First-principles data

Q: What does DFT (r2SCAN) give for Zr3V3C5N in P4/mmm?
A: The DOS near E_F (about ±0.4 eV) is 0.430 states/eV per atom and the largest single-site spin moment (m_max) is 1.388 Bohr magnetons.

Q: What does r²SCAN+rVV10 give for monoclinic TaWSe3Te in Pm?
A: The DOS near E_F (about ±0.4 eV) is 0.397 states/eV per atom.